DFT results

Crystal; Space group; System; Theory; Result
(100) Pb4TeSSe2 surface; I4/mmm, no. 139; 6.2 Å film; DFT (PBEsol); surface energy 0.17 J/m2
Hf3Zr2S10; C2/m, no. 12; 2D slab, 2 layers; vdW-DF-C09; calculated band gap 0.95 eV